With HSE06 on r2SCAN geometries, we obtain for an O atom (bonded to 2 Ga and 1 Zn; 3.73 Å from the defect) at interstitial H (charge -1; as a hydroxyl; nearest metals Ga at 2.4 Å, In at 2.4 Å, Zn at 2.4 Å, In at 2.7 Å and Ga at 3.4 Å) in a-InGaZnO4 model prepared by cooling at 3 K/ps (remark: such values missed their lab check; a learned potential made the glass; metals trap two of the electrons, and in HSE06 such forms are almost never as stable as charge +1; includes a lasting rearrangement of the glass) a quadrupole coupling C_Q of ¹⁷O of -3.69 MHz.